Computed values

γ-LiFeO2 was studied in a learned potential, at 300 K with vibrations, on a structure that the potential relaxed and DFT didn't, where its vibrationally corrected equilibrium volume at 300 K (machine learning interatomic potential) equals 8.92 Å³/atom.
Within a learned potential, at 300 K with vibrations, on a structure that the potential relaxed and DFT didn't, monoclinic Li2CoCrO4 (space group P2/m, monoclinic) is found to have a vibrationally corrected equilibrium volume at 300 K (machine learning interatomic potential) of 8.39 Å³/atom.